Computed values

monoclinic HfO2 [P21/c], N on O's site next to S on O's site, charge 0, spin 1/2, on the O site with 4 Hf at a mean 2.20 Å and the O site with 3 Hf at a mean 2.08 Å, about C1 symmetry, nucleus: O with 4 Hf at 2.14 to 2.25 Å, 2.61 Å from the atom with the most spin
functional: hybrid DFT (HSE06)
remark: this charge is never the stable one
principal component of A(¹⁷O) with the smallest absolute value: -4.22 MHz
oxygen-17 hyperfine interaction tensor eigenvalue with the middle absolute value: -4.48 MHz
largest-magnitude principal value of the ¹⁷O hyperfine tensor: -16.4 MHz
core-polarization contribution to the ¹⁷O isotropic hyperfine coupling constant: 3.05 MHz

alpha-Al2O3, substitutional Ca impurity at the Al site neighboring a substitutional Cl impurity at the O site, charge +1, spin 1/2, about C1 symmetry, nucleus: O with 3 Al at 1.85 to 1.94 Å, 1 Ca at 2.09 Å and 1 O at 2.09 Å, 2.09 Å from the atom with the most spin
functional: hybrid DFT (HSE06)
principal component of A(¹⁷O) with the smallest absolute value: -13.6 MHz
oxygen-17 hyperfine interaction tensor eigenvalue with the middle absolute value: -14.2 MHz
largest-magnitude principal value of the ¹⁷O hyperfine tensor: -217 MHz
core-polarization contribution to the ¹⁷O isotropic hyperfine coupling constant: 56.1 MHz

m-ZrO2, substitutional Al impurity at the Zr site neighboring a substitutional N impurity at the O site, charge -1, spin 1/2, on the O site with 3 Zr at a mean 2.09 Å, about C1 symmetry, nucleus: O with 3 Zr at 2.05 to 2.16 Å, 2.82 Å from the atom with the most spin
functional: hybrid DFT (HSE06)
remark: this charge is never the stable one
principal component of A(¹⁷O) with the smallest absolute value: -5.59 MHz
oxygen-17 hyperfine interaction tensor eigenvalue with the middle absolute value: -5.84 MHz
largest-magnitude principal value of the ¹⁷O hyperfine tensor: -20.7 MHz
core-polarization contribution to the ¹⁷O isotropic hyperfine coupling constant: 3.98 MHz

α-quartz SiO2, substitutional Sn impurity at the Si site neighboring Cu at an interstitial site, charge 0, spin 1/2, about C1 symmetry, nucleus: O with 1 Si at 1.59 Å and 1 Sn at 1.97 Å, 1.97 Å from the atom with the most spin
functional: hybrid DFT (HSE06)
remark: this charge is never the stable one
principal component of A(¹⁷O) with the smallest absolute value: -89.4 MHz
oxygen-17 hyperfine interaction tensor eigenvalue with the middle absolute value: -89.7 MHz
largest-magnitude principal value of the ¹⁷O hyperfine tensor: -160 MHz
core-polarization contribution to the ¹⁷O isotropic hyperfine coupling constant: 17.9 MHz

HfZrO4 [Pc], Ga on Hf's site next to Ta on Hf's site, polar orthorhombic phase, Hf and Zr in alternate (001) planes, charge -1, spin 1/2, about C1 symmetry, nucleus: O with 1 Ga at 2.06 Å, 2 Zr at 2.16 to 2.29 Å and 1 Ta at 2.25 Å, 2.25 Å from the atom with the most spin
functional: hybrid DFT (HSE06)
principal component of A(¹⁷O) with the smallest absolute value: 3.05 MHz
oxygen-17 hyperfine interaction tensor eigenvalue with the middle absolute value: 4.60 MHz
largest-magnitude principal value of the ¹⁷O hyperfine tensor: -7.83 MHz
core-polarization contribution to the ¹⁷O isotropic hyperfine coupling constant: 1.86 MHz